With LDA, we obtain for Ge8SSe4Te3 (No. 6) a directional harmonic mean hole mass ⟨1/mh*⟩⁻¹ of 0.568 m0.

With WC, we obtain for rock-salt SnSb (Fm-3m) a density of states within about 0.2 eV of the Fermi energy of 0.467 states/eV per atom and a mean carrier speed at the Fermi energy of 13.29 10⁵ m/s.